DFT (r2SCAN) gives CsMo6Se7 in R-3 a net magnetization of 0.0 μB/atom. DFT (r2SCAN) predicts that In17NbSe27 in P1 has a net magnetization of 0.0 μB/atom. r²SCANh gives lutetium scandium indium sulfide (LuSc7In24S48) in R3, No. 146 a net magnetization of 0.0 μB/atom. DFT (r2SCAN) predicts that Zr6AlN in R-3 has a net magnetization of 0.0 μB/atom. DFT (r2SCAN) predicts that In4SiO8 in C2/m, No. 12 has a net magnetization of 0.0 μB/atom. DFT (r2SCAN) gives lithium metaantimonate in Pnna, No. 52 a net magnetization of 0.0 μB/atom. DFT (r2SCAN) gives Tl2Ti4O9 in C2/m a net magnetization of 0.0 μB/atom. DFT (r2SCAN) predicts that the Fe-Co-Al compound Fe2Co2Al in R-3m, No. 166 has a net magnetization of 1.6 μB/atom.